trigonal TlAgP2S6 in P-31c by r2SCAN+rVV10 => net moment 0.00 μB per atom
tetragonal NbCo3Rh4 in P4/mmm by DFT (r2SCAN) => net moment 1.00 μB per atom